Simulation summary

When Hf2PdH2 (I4/mmm, tetragonal) is calculated with hybrid DFT (HSE06), the calculated energy gap is 0.0 eV.

We ran DFT-PBEsol on the (100) surface of Y4CoAg (C2/c) (12.2 Å film) and found that its calculated energy gap is 0.0 eV.

We ran HSE12 on the (110) surface of YNb2Ru3 (P4/mmm) (8.9 Å film) and found that its calculated energy gap is 0.0 eV.

We ran r2SCAN+rVV10 on TiMnIrSn (110) (F-43m, cubic) (4.4 Å film) (remark: doubtful) and found that its calculated energy gap is 0.0 eV.